InAl4P3Sb2 in R3m, (11-20) surface, 8.2 Å film | sX-LDA | EA 4.25 eV
Rb2PdSSe (100) surface in Imm2, 3.7 Å film | r²SCAN+rVV10 | EA 3.13 eV
zinc selenide (010) surface in Pmmn, 6.1 Å film | r2SCAN meta-GGA | EA 3.60 eV [expt.: ZnSe (F-43m): electron affinity 4.09 eV (300 K)]
LaNb2O6 in C2/m, (110) surface, 14.7 Å film | r2SCAN meta-GGA | EA 2.97 eV
CsAlTe2 (100) surface in I4/mcm, 4.5 Å film | MGGAC | EA 2.17 eV
Cs4TlCl5 (110) surface in I4, 7.6 Å film | r2SCAN meta-GGA | EA 0.69 eV
H2P2ZrO6, sheet | DFT-LDA | EA 2.67 eV
Cs2PbSn2Te4 (010) surface in C2/m, 4.4 Å film | GGA-PBEsol | EA 3.66 eV
16H polytype of CdI2 in P63mc, sheet, 1 layer | rev-vdW-DF2 | EA 4.10 eV
Ni5O8 (100) surface in C2/m, 9.0 Å film | vdW-DF2 (remark: not the ground state) | EA 5.22 eV
Al2V2O7 (001) surface in C2/c, 4.8 Å film | HISS | EA 3.80 eV
MgHgZnS3 (010) surface in Imm2, 4.0 Å film | HSEsol | EA 3.57 eV